K2NiZrO4 (space group F-43m) was studied in MACE-MPA-0 (machine-learned potential), where its mean atomic volume equals 22.1 Å³/atom. Ca2Hg3Si (space group R-3m) was studied in DFT (LDA), where its density of states within about 0.2 eV of the Fermi energy equals 0.513 states/eV per atom. Within PBEsol+D3(BJ), CdPTe3 (space group C2/m) (+3.6% (001) biaxial strain, out-of-plane dimension fixed) is found to have a computed Eg^dir of 0.709 eV. MgCdZn2O4 (space group P3m1) was studied in DFT (PBE), where its mean atomic volume equals 13.4 Å³/atom. Within DFT (r2SCAN), Co2Ni2GeSi3 (space group Pm) is found to have a density of states within about 0.2 eV of the Fermi energy of 0.345 states/eV per atom. Within DFT (PBEsol), PdNi3 (space group Pmmm) is found to have a density of states within about 0.2 eV of the Fermi energy of 1.656 states/eV per atom, an average vF of 2.202 10⁵ m/s, a spin polarization near the Fermi level of -78.71 % and a highest spin magnetic moment among all atomic sites of 0.698 μ_B. Within PET-MAD-S 1.6 (machine-learned potential), Pb2SSe (space group Fd-3m) is found to have an enthalpy of formation of -0.69 eV/atom. Pb2CGe (space group P-4m2) was studied in optB88-vdW, where its lowest Γ-point phonon frequency excluding acoustic modes (imaginary reported as negative) equals 20.11 1/cm. Within DFT (PBE), Ti2Si3C5 (space group P3m1) (-1% uniaxial strain along [0001]) is found to have a computed Eg^dir of 1.279 eV. Within DFT (PBEsol), a 2D sheet of SnCdSe2 (uniaxial ε = +1.5% along the shortest lattice translation) (remark: doubtful) is found to have an ionization potential of 5.45 eV. PtGeSb2Te5 (space group P3m1) (-0.75% biaxial strain in the (0001) plane) was studied in rev-vdW-DF2, where its computed Eg equals 0.00 eV. MnCoPdNi (space group Pmm2) (+2% (010) biaxial strain, out-of-plane dimension fixed) was studied in DFT (PBEsol), where its density of states within about 0.2 eV of the Fermi energy equals 0.820 states/eV per atom, its average vF equals 2.731 10⁵ m/s, its spin polarization near the Fermi level equals -53.60 %, its highest spin magnetic moment among all atomic sites equals 3.426 μ_B and its average in-plane normal stress (+ tensile, − compressive) equals 7.101 GPa. Within DFT (PBEsol), WN (space group P63/mmc) is found to have a θD^el of 421.4 K. Within DFT (LDA), In2PSb (space group P3m1) (P = 4 GPa) is found to have a unit-cell edge length a of 4.225 Å, a c-axis length of 7.016 Å, a D_calc of 5.854 g/cm³, a nearest-neighbor distance averaged over all atoms of 2.544 Å, a minimum distance from P to its nearest neighbors of 2.480 Å and a d_max from P to its first coordination shell of 2.540 Å. CdSnSb2 (space group R3m) was studied in SevenNet-l3i5 (machine-learned potential), where its bulk modulus K equals 35 GPa. TlCrS2O8 (space group P321) was studied in PBE+U, where its enthalpy of formation equals -1.91 eV/atom. Within PET-OMAD-S (machine-learned potential), HfZrTi2O8 (space group Pm) is found to have a mean atomic volume of 18.5 Å³/atom. Within optB88-vdW, TiWTe4 (space group P-6m2) (remark: doubtful: it includes the strain energy of another functional's geometry) is found to have an enthalpy of formation of -0.31 eV/atom. A 2D sheet of HfSTe (+2.4% equibiaxial in-plane strain) was studied in DFT (PBEsol), where its energy relative to the unstrained structure equals 9.625 meV per atom and its average in-plane stress σ2D (+ tensile, − compressive) equals 1.654 N/m. Within PET-OMat-S (machine-learned potential), a 2D sheet of GeF4 is found to have a lowest Γ-point phonon frequency excluding acoustic modes (imaginary reported as negative) of 125.3 1/cm. Within DFT (PBEsol), Ti2TaC2Si (space group P63mc) is found to have a density of states within about 0.4 eV of the Fermi energy of 0.307 states/eV per atom. Within DFT (PBEsol), KInP2S7 (space group C2) ((001) biaxial strain, ε = -2.25%) is found to have an electron band mass of 1.16 m0. Within PBE+U, KCoMnO4 (space group Pmmn) is found to have a mean atomic volume of 13.0 Å³/atom. Within MACE-MPA-0 (machine-learned potential), TlInS2-III (space group P63/mmc) is found to have a lowest Γ-point phonon frequency excluding acoustic modes (imaginary reported as negative) of 29.28 1/cm. Within SevenNet-l3i5 (machine-learned potential), HfSnO4 (space group R-3m) is found to have a mean atomic volume of 11.2 Å³/atom. Within DFT (PBEsol), MnHg2S3 (space group I-4m2) is found to have an enthalpy of formation of -0.30 eV/atom. Within DFT (PBE), AlW3 (space group Fm-3m) is found to have a computed Eg of 0.00 eV. Within DFT (PBE), CrRe11B4 (space group Amm2) is found to have a unit-cell edge length a of 14.54 Å, a lattice constant b of 2.904 Å and a c-axis length of 9.358 Å. Within DFT (PBEsol), Fe2Co2PtNi (space group Amm2) is found to have a unit-cell edge length a of 3.514 Å, a lattice constant b of 3.646 Å, a c-axis length of 10.85 Å, a D_calc of 11.55 g/cm³, a nearest-neighbor distance averaged over all atoms of 2.498 Å and a minimum distance from Fe to its nearest neighbors of 2.475 Å. Sr2ZrSnO6 (space group I4/m) ((100) biaxial strain, ε = +1.5%) was studied in rigid-ion Morse (force field), where its mean atomic volume equals 14.0 Å³/atom. In2GaAlN4 (space group P3m1) was studied in DFT (PBE), where its electron band mass equals 0.09 m0. A 2D sheet of GeBrI was studied in HSE06@PBE (remark: doubtful), where its ionization potential equals 6.72 eV.